Calculated properties

Task: estimate the DFT-HSE06 result for OH on S's site in free-standing monolayer GaS (remark: a lower bound, as the guest's own compounds aren't counted; not checked against measurements).
Answer: formation energy of the defect in its neutral state, Ga-rich, with O from O₂ gas and H from H₂ gas -1.62 eV and formation energy of the defect in its neutral state, S-rich, with O from O₂ gas and H from H₂ gas -0.07 eV

Task: estimate the r2SCAN+rVV10 result for Fe on Mo's site in free-standing monolayer 2H-MoS2 (remark: a lower bound, as the guest's own compounds aren't counted; not checked against measurements).
Answer: energy of formation when neutral, molybdenum-rich, taking iron from its bcc crystal 3.54 eV and energy of formation when neutral, sulfur-rich, taking iron from its bcc crystal 0.76 eV

Task: estimate the r2SCAN+rVV10 result for the Cr_Mo-V_Te defect pair in a free-standing 2H-MoTe₂ monolayer (remark: not checked against measurements).
Answer: formation energy when neutral (from bcc Cr, bcc Mo and solid Te) 2.68 eV

Task: estimate the rev-vdW-DF2 result for substitutional Cr on the Mo site in freestanding 2H-MoSe₂ monolayer (remark: its spin or shape changed in this method; a lower bound, as the guest's own compounds aren't counted; not checked against measurements).
Answer: energy of formation when neutral, molybdenum-rich, taking chromium from its bcc crystal 0.72 eV and energy of formation when neutral, selenium-rich, taking chromium from its bcc crystal -1.13 eV

Task: estimate the rev-vdW-DF2 result for Ag on Se's site in free-standing monolayer 2H-WSe2 (remark: not checked against measurements).
Answer: formation energy when neutral (from fcc Ag and solid Se) 3.34 eV

Q: What does DFT-HSE06 give for H substituting for S in free-standing monolayer 1T-ZrS₂ (remark: depends on the cell's size; a lower bound, as the guest's own compounds aren't counted; not checked against measurements)?
A: The E_form of the neutral defect, Zr-rich, H reference: H₂ gas is -0.05 eV and the E_form of the neutral defect, S-rich, H reference: H₂ gas is 2.59 eV.

Task: estimate the r2SCAN+rVV10 result for Mo on W's site beside an adatom of H in free-standing monolayer 2H-WS2 (remark: a lower bound, as the guest's own compounds aren't counted; not checked against measurements).
Answer: charge-neutral defect formation energy for tungsten-rich growth, with molybdenum from the body-centered cubic metal and hydrogen from H₂ gas 1.41 eV and charge-neutral defect formation energy for sulfur-rich growth, with molybdenum from the body-centered cubic metal and hydrogen from H₂ gas -1.13 eV

Q: What does DFT-HSE06 give for substitutional B on the Se site in freestanding InSe monolayer (remark: not checked against measurements)?
A: The formation energy when neutral (from α-B and solid Se) is 4.73 eV.

Task: estimate the r2SCAN+rVV10 result for Os substituting for Pt in free-standing monolayer 1T-PtSe₂ (remark: not checked against measurements).
Answer: formation energy when neutral (from hcp Os and fcc Pt) 1.86 eV

Task: estimate the DFT-HSE06 result for Ni substituting for Pt in free-standing monolayer 1T-PtS₂ (remark: a hybrid suits the metal reservoir poorly; a lower bound, as the guest's own compounds aren't counted; not checked against measurements).
Answer: E^f(q = 0) at the Pt-rich limit, Ni chemical potential set by bulk fcc Ni 0.90 eV and E^f(q = 0) at the S-rich limit, Ni chemical potential set by bulk fcc Ni -0.54 eV

Task: estimate the DFT-HSE06 result for Bi substituting for B in free-standing single-layer h-BN (remark: depends on the cell's size; not checked against measurements).
Answer: neutral-defect formation energy with μ_Bi from solid Bi and μ_B from α-B 5.55 eV